Simulation summary

transition-state theory on r²SCAN+rVV10 run on clean W(110) surface, reaction HfCp(NMe2)3 → C11H22HfN3* + H* (by C-H scission; HfCp(NMe2)3 = (cyclopentadienyl)tris(dimethylamido)hafnium) at a full inhibitor layer of hexafluoroacetylacetone (enol) (bound by Hhfac → C5HO2F6* + ½ H2; 2.0 per nm²), 1.48 nm² cell, gas at 10 Pa (remark: not checked against measurements; with estimated vibrations) finished: Arrhenius Ea of the reaction from the adsorbed state at 250 °C = 0.30 eV, log10 of the first-order pre-exponential factor for reaction of the adsorbed species in s⁻¹ at 250 °C = 8.2, log10 of the rate constant from the adsorbed state in s⁻¹ at 250 °C = 5.3, base-10 logarithm of the reactive sticking coefficient, 250 °C = -4.6
transition-state theory on rev-vdW-DF2//r²SCAN+rVV10 run on amorphous SiO2 with 4.1 OH/nm², reaction O-[C5H13O2Si]* + HfCp2Me2 → O-Hf(C5H5)2Me* + [C5H13O2Si]Me (HfCp2Me2 = bis(cyclopentadienyl)dimethylhafnium) at a full inhibitor layer of trimethoxy(propyl)silane (bound by Si(nPr)(OMe)3 + H* → SiC5H13O2* + CH4O; 2.8 per nm²), 1.45 nm² cell, gas at 10 Pa (remark: not checked against measurements; from a constrained structure, not a true saddle; one patch of a glass that a learned potential made; the slab has a lower form; with estimated vibrations) finished: Arrhenius Ea of the reaction from the adsorbed state at 250 °C = 3.33 eV, log10 of the rate constant from the adsorbed state in s⁻¹ at 250 °C = -20.0, base-10 logarithm of the reactive sticking coefficient, 250 °C = -33.5
transition-state theory on optB88-vdW//r²SCAN+rVV10 run on amorphous HfO2 with 6.7 OH per nm², reaction O-H* + HfCp(NMe2)3 → O-Hf(C5H5)(NMe2)2* + HNMe2 (HfCp(NMe2)3 = (cyclopentadienyl)tris(dimethylamido)hafnium) at a full inhibitor layer of bis(dimethylamino)dimethylsilane (bound by SiMe2(NMe2)2 + H* → SiC4H12N* + C2H7N; 1.7 per nm²), less one molecule per cell,, 1.19 nm² cell, gas at 10 Pa (remark: not checked against measurements; from a constrained structure, not a true saddle; one patch of a glass that a learned potential made; with estimated vibrations) finished: Arrhenius Ea of the reaction from the adsorbed state at 250 °C = 0.51 eV, log10 of the rate constant from the adsorbed state in s⁻¹ at 250 °C = 3.2, lg(k_rev/s⁻¹), T = 250 °C = 10.2, base-10 logarithm of the reactive sticking coefficient, 250 °C = -0.6
transition-state theory on rev-vdW-DF2//r²SCAN+rVV10 run on clean Ru(0001) surface, reaction Hf(NMe2)4 → C8H23HfN4* + H* (by C-H scission; Hf(NMe2)4 = tetrakis(dimethylamido)hafnium) at a full inhibitor layer of HCOOH (bound by HCOOH → CHO2* + ½ H2; 7.6 per nm²), less one molecule per cell,, 1.57 nm² cell, gas at 10 Pa (remark: not checked against measurements; the inhibitors move aside, over an unknown barrier; with estimated vibrations) finished: Arrhenius Ea of the reaction from the adsorbed state at 250 °C = 0.37 eV, log10 of the rate constant from the adsorbed state in s⁻¹ at 250 °C = 5.1, lg(k_rev/s⁻¹), T = 250 °C = 7.1, base-10 logarithm of the reactive sticking coefficient, 250 °C = -7.7
transition-state theory on optB88-vdW//r²SCAN+rVV10 run on clean Mo(110) surface, reaction Mo(cht)(CO)3 → Mo(cht)(CO)2* + CO* (Mo(cht)(CO)3 = tricarbonyl(cycloheptatriene)molybdenum), 1.12 nm² cell, gas at 10 Pa (remark: r2SCAN+rVV10 missed its lab check on sticking probabilities; a higher saddle may lie on the way; the adsorbed molecule has a nearly broken bond) finished: Arrhenius Ea of the reaction from the adsorbed state at 250 °C = 0.41 eV, log10 of the rate constant from the adsorbed state in s⁻¹ at 250 °C = 8.5, log10 of the site-normalised forward rate (s⁻¹) at 250 °C, reverse step neglected = 4.1
transition-state theory on HSE06-D3(BJ)//r²SCAN+rVV10 run on amorphous Si3N4 with 4.3 NH2 and 4.3 NH per nm², reaction N-H* + Hf(NO3)4 → N-Hf(NO3)3* + HNO3 at a full inhibitor layer of acetic acid (bound by AcOH + NH2* → C2H3O2* + NH3; 4.3 per nm²), 1.16 nm² cell, gas at 10 Pa (remark: not checked against measurements; from a constrained structure, not a true saddle; its edge-sharing tetrahedra may be unusually reactive; one patch of a glass that a learned potential made; the slab has a lower form; with estimated vibrations) finished: Arrhenius Ea of the reaction from the adsorbed state at 250 °C = 1.93 eV, log10 of the rate constant from the adsorbed state in s⁻¹ at 250 °C = -5.5, lg(k_rev/s⁻¹), T = 250 °C = 12.5, base-10 logarithm of the reactive sticking coefficient, 250 °C = -15.6
transition-state theory on r²SCAN+rVV10 run on amorphous Al2O3 with 7.2 OH/nm², reaction O-H* + Ru(EtCp)2 → O-Ru(EtCp)* + EtCpH (Ru(EtCp)2 = bis(ethylcyclopentadienyl)ruthenium) at a full inhibitor layer of bis(dimethylamino)dimethylsilane (bound by SiMe2(NMe2)2 + H* → SiC4H12N* + C2H7N; 1.8 per nm²), less one molecule per cell,, 1.11 nm² cell, gas at 10 Pa (remark: not checked against measurements; an unconfirmed saddle; one patch of a glass that a learned potential made; the slab has a lower form; with estimated vibrations) finished: Arrhenius Ea of the reaction from the adsorbed state at 250 °C = 1.93 eV, log10 of the first-order pre-exponential factor for reaction of the adsorbed species in s⁻¹ at 250 °C = 12.1, log10 of the rate constant from the adsorbed state in s⁻¹ at 250 °C = -6.5, lg(k_rev/s⁻¹), T = 250 °C = 10.5, base-10 logarithm of the reactive sticking coefficient, 250 °C = -14.5
transition-state theory on rev-vdW-DF2//r²SCAN+rVV10 run on clean Cu(111) surface, reaction Et2S2 → C2H5S* + C2H5S* (Et2S2 = diethyl disulfide), 0.88 nm² cell, gas at 10 Pa (remark: this method missed its lab check on sticking probabilities; crowded by its periodic images) finished: Arrhenius Ea of the reaction from the adsorbed state at 250 °C = 0.14 eV, log10 of the rate constant from the adsorbed state in s⁻¹ at 250 °C = 11.7, lg(k_rev/s⁻¹), T = 250 °C = -0.1, base-10 logarithm of the reactive sticking coefficient, 250 °C = 0.0